* Ta3MoN2 (P3m1), under biaxial strain of -3% in the (0001) plane: DFT-r2SCAN cell volume per atom 13 A^3/atom
* Li2RaTiSe4 (I-42m): DFT-PBEsol cell volume per atom 26 A^3/atom
* Nb3Co3Al2 (R32): DFT-HSE06 cell volume per atom 14 A^3/atom
* SiTe2 (I4/mcm), pressure: 4.5 GPa: DFT-HSE06 cell volume per atom 24 A^3/atom
* Zr5Ni4Al (P4/m), uniaxially strained by +0.8% along [110]: EAM (force field) cell volume per atom 17 A^3/atom
* In4PAsSb2 (I-42m): DFT-PBEsol cell volume per atom 31 A^3/atom
* Pb3Hg3S2Se4 (P-3m1): DFT-PBEsol cell volume per atom 25 A^3/atom
* La2ScFeO6 (P-6m2): DFT-HSE06 cell volume per atom 18 A^3/atom